Calculated properties

Crystal, Functional, Remark, Result
W_Ni defect 1.4 Å beneath the Al-terminated (100) surface of NiAl, r²SCAN+rVV10 on rescaled rev-vdW-DF2 geometries, the same calculation in rev-vdW-DF2 missed its lab check on pure metals, segregation energy relative to the equivalent site 4.3 Å below the surface (negative if this site is favored) -0.89 eV
Sc substituting for one Si atom in the top layer of the Co/Si-terminated CoSi(100) surface, RPBE on rescaled rev-vdW-DF2 geometries, the same calculation in rev-vdW-DF2 missed its lab check on pure metals, segregation energy relative to the equivalent site 4.4 Å below the surface (negative if this site is favored) -1.10 eV